DFT results

## TiN (Fm-3m), under a constant hydrostatic pressure of 4 GPa, in tension along [111], other stresses relaxed, stress and strain counted from the hydrostatic state
r2SCAN results
[1-10] lateral strain at a longitudinal tensile strain of 15%: -2.8 %

## MoS2 (P6_3/mmc), 2H structure, tensile strain applied along [2-1-10], other strain components free to relax
r2SCAN+rVV10 results
[0001] lateral strain at a longitudinal tensile strain of 15%: -2.6 %